Simulation summary

* Pt₄CuAg (I4̄m2): MACE-MPA-0 (machine-learned potential) energy of mixing ΔE_mix (reference states: Pt₂Ag and Pt₂Cu, both in space group Fd3̄m) 4.629 meV atom⁻¹
* In₂Ga₅AlP₈ (P3m1), neutral vacant P site (Va_P) (site 3 of 8), 48-atom cell, from the pure elements: HSE (remark: doubtful: it includes the strain energy of another functional's geometry) formation energy E_f 2.15 eV